Simulation summary

r2SCAN meta-GGA predicts that hexagonal Sn2FeZr3Hf3 (P-62m, No. 189) has a modulus of the Fe atomic spin moment with SO coupling of 1.59 μB. r2SCAN meta-GGA gives tetragonal Fe2U3C5 (I4/mmm, No. 139) a modulus of the Fe atomic spin moment with SO coupling of 2.56 μB and a net spin magnetic moment including spin–orbit interaction of 1.85 μB per formula unit. r2SCAN meta-GGA predicts that monoclinic Mn8Hf3Sc (Cm, No. 8) has a modulus of the Mn atomic spin moment with SO coupling of 3.11 μB and a net spin magnetic moment including spin–orbit interaction of 4.67 μB per formula unit. r2SCAN+U predicts that Cs2USCl5 (I4mm) has a modulus of the U atomic spin moment with SO coupling of 1.04 μB. r2SCAN+U predicts that BiNi2SbO6 (R3) has a modulus of the Ni atomic spin moment with SO coupling of 1.68 μB. r2SCAN meta-GGA predicts that TiCoIrSi (F-43m) has a modulus of the Co atomic spin moment with SO coupling of 1.66 μB, a modulus of the Ir atomic spin moment with SO coupling of 0.22 μB and a net spin magnetic moment including spin–orbit interaction of 1.99 μB per formula unit. r2SCAN meta-GGA gives Fr2Pt3O8 (C2/m) a modulus of the Pt atomic spin moment with SO coupling of 0.20 μB. r2SCAN meta-GGA predicts that NpRh2Si2 (I4/mmm) has a modulus of the Np atomic spin moment with SO coupling of 3.45 μB.